Computed values

Calculations on the (001) facet of EuS (Fm-3m, #225) (thickness t = 5.7 Å) with SevenNet-0 (machine-learned potential) yield a surface formation energy of 0.42 J/m^2.
With r²SCAN, we obtain for ordered Al0.5Ga0.5As0.75Sb0.25 (Pmm2, #25) (remark: doubtful) an orientationally averaged effective hole mass (harmonic average) of 0.177 m0.